Calculated properties

crystal; symmetry; system; functional; remark; isotropic ¹¹B hyperfine coupling a [MHz]; axial ¹¹B hyperfine coupling b (A∥ = a + 2b) [MHz]
h-BN; P63/mmc; O on N's site next to interstitial H, at the measured lattice, charge +1, spin 1/2, about Cs symmetry, nucleus: B with 1 H at 1.35 Å, 2 N at 1.45 Å and 1 O at 1.55 Å, 1.35 Å from the atom with the most spin; HSE06; in a test radical the isotropic part was over 25% off the all-electron value; 1.19; 12.7